Simulation summary

Q: What does DFT (r2SCAN) give for a Ta<sub>i</sub> center in ordered AlSb<sub>0.125</sub>As<sub>0.875</sub> [No. 216] (alloy with an ordered atomic arrangement)?
A: The nearest-neighbour Ta–Al distance, charge state +2 is 2.69 Å, the nearest-neighbour Ta–Al distance, charge state +1 is 2.62 Å and the nearest-neighbour Ta–Al distance, charge state 0 is 2.56 Å.